Simulation summary

DFT-r2SCAN run on triclinic Cs₂Au₂HfSe₃S (P1), constrained to the Cs₂Ag₂HfSe₃S lattice finished: average high-frequency dielectric constant = 5.384, directionally averaged long-wavelength refractive index = 2.320
DFT-PBEsol run on monoclinic ordered K₀.₅Rb₁.₅TlI₃ (C2) finished: average high-frequency dielectric constant = 3.741, directionally averaged long-wavelength refractive index = 1.934
N12 run on tetragonal Fr₂NaGaClF₅ (I4mm) finished: average high-frequency dielectric constant = 2.395, directionally averaged long-wavelength refractive index = 1.548, signed birefringence (nε − nω) = -0.012
DFT-PBEsol run on triclinic ZnGa₂Se₃Te (P1) (remark: doubtful) finished: average high-frequency dielectric constant = 8.839, directionally averaged long-wavelength refractive index = 2.973